{"compound": "AlAsO4", "space_group": "I-4", "system": "+1% biaxial strain in the (001) plane", "method": "CHGNet 0.3.0 (machine-learned potential)", "elastic strain energy [meV/atom]": 0.301, "average in-plane normal stress (+ tensile, − compressive) [GPa]": 0.319}
{"compound": "rhombohedral Zn2Cd2MgO5", "space_group": "R3m", "system": "under biaxial strain of +1% in the (10-10) plane", "method": "DFT (PBEsol)", "elastic strain energy [meV/atom]": 1.315, "average in-plane normal stress (+ tensile, − compressive) [GPa]": 1.573}
{"compound": "Cu2ZnSnSe3Te", "space_group": "Cm", "system": "+2.4% biaxial strain in the (001) plane, other dimensions held", "method": "hybrid DFT (HSE06)", "elastic strain energy [meV/atom]": 10.38, "average in-plane normal stress (+ tensile, − compressive) [GPa]": 2.654}
{"compound": "trigonal Au2Ca2AsP", "space_group": "P3m1", "system": "[0001], [11-20] shear strain component = +5.4%", "method": "PET-MAD-S 1.6 (machine-learned potential)", "remark": "doubtful", "elastic strain energy [meV/atom]": 5.087, "τ [GPa]": 1.407}